Simulation summary

Crystal	Case	Method	Wiberg index of the scissile Si–H bond to the leaving group	IAO-derived charge of the silicon center [e]	IAO partial charge of the leaving hydrogen atom [e]
first intermediate in the aqueous oxidation of the Si-H bond of SiH2(OH)-H by peracetic acid	3 further explicit waters, etchant at 1 mol/L, multistep oxidation; at this point: adduct	ωB97M-V/SMD//B3LYP-D4	0.87	1.01	-0.23